DFT results

We ran r2SCAN + Boltzmann transport on orthorhombic Sc-Pt-Ga compound ScPtGa [#62] (remark: this method missed its lab check) and found that its electrical resistivity due to phonon scattering at 295 K, current along a is 22.5 μΩ cm, its ρ_b(295 K), phonon-limited is 26.6 μΩ cm, its c-axis phonon-limited resistivity at 295 K is 41.1 μΩ cm and its directionally averaged electron-phonon resistivity at 295 K is 28.2 μΩ cm.